Calculated properties

## SrBi2HfO6 in R3, neutral O self-interstitial (O_i), supercell size: 30 atoms, reference: pure elements
optPBE-vdW results
remark: doubtful: it includes the strain energy of another functional's geometry
defect formation energy: 0.4 eV

## GaSe in Fm-3m
GAM results
remark: doubtful
density of states within about 0.4 eV of the Fermi level: 0.454 states/eV per atom

## Hg4Zn4SeSTe6 in P1
Stillinger-Weber (force field) results
shear modulus (Hill average): 19.37 GPa
Young's modulus (Hill average): 51.79 GPa
highest zone-centre vibration of the computed cell: 387.2 cm⁻¹
energy of mixing from Hg2Zn2STe3 and Hg2Zn2SeTe3 in the Cm structure: -0.025 meV/atom
Poisson's ratio (Hill average): 0.337
longitudinal speed of sound in a polycrystal: 3.372 km/s

## Ru2IrSi3 in P4/mmm, (110)-oriented surface, film thickness 8.3 Å
DFT-PBEsol results
surface energy: 1.3 J/m²

## InAsS3 in Pnma, Si substituting for As (SiAs), 1 out of 8
DD-RSH-CAM results
remark: doubtful: the cells may be in different spin or electronic states, so their differences needn't come from the stated change
calculated widest gap near the Fermi level: 0.824 eV
net spin moment of the cell: 0.000 μB
largest spin moment on one atom: 0.078 μB

## BeMgGe2N4 in Ama2
DFT (r2SCAN) results
volume: 11 Å³ per atom

## fluorite-type CoSi2 in Fm-3m, Nb substituting for Si, 1 in 16
vdW-DF3-opt2 results
density of states within about 0.4 eV of the Fermi level: 0.390 states/eV per atom

## AgAl in P4/mmm
SOGGA results
density of states within about 0.2 eV of the Fermi level: 0.344 states/eV per atom

## CsCrTe2 in C2/m
DFT (r2SCAN) results
lattice constant a: 7.292 Å
lattice constant b: 4.209 Å
lattice constant c: 8.940 Å
density: 5.535 g/cm³
mean distance to the nearest neighbour: 3.053 Å
mean distance from Cs to its 12 nearest neighbours: 3.991 Å

## InAl3As3Sb in R3m, neutral In self-interstitial (In_i), 32-site supercell
DFT (r2SCAN) results
largest shift of a host atom: 0.171 Å

## CaMgLaAg in P4mm, (110)-oriented surface, film thickness 10.6 Å
HISS+SOC results
remark: doubtful: it includes the strain energy of another functional's geometry
surface energy: 0.7 J/m²

## 1T-hafnium ditelluride in P-3m1, Pd substituting for Hf (PdHf), 1 out of 9
hybrid DFT (HSE06) results
density of states within about 0.4 eV of the Fermi level: 0.212 states/eV per atom